First-principles data

r2SCAN+SOC predicts that manganese replacing silicon (Mn_Si) in chalcopyrite CdSiAs2 (doped with 25% manganese) has a total magnetization of the cell of 3.009 μB, a maximum local spin moment of 3.711 μB and a max. abs. orbital moment on a single atom of 0.010 μB. r2SCAN meta-GGA predicts that potassium replacing barium (K_Ba) in V3BaO8 (P2_1/m) (1/4 substitution) has a total magnetization of the cell of 3 μB and a maximum local spin moment of 0.569 μB. r2SCAN+D3(BJ)-ATM predicts that gold replacing zinc (Au_Zn) (site 2 of 2) in Ta2Zn3O8 (C2/c) (1/6 substitution) has a total magnetization of the cell of 1 μB and a maximum local spin moment of 0.459 μB. BEEF-vdW gives a neutral Sr vacancy (9-fold site) in Sr3Mn2O7 (I4/mmm) (48-atom cell) (remark: not the ground state) a total magnetization of the cell of 22 μB and a maximum local spin moment of 2.502 μB.